Ga2Cd2S5 (No. 164) by BEEF-vdW → ΔHf -0.65 eV atom⁻¹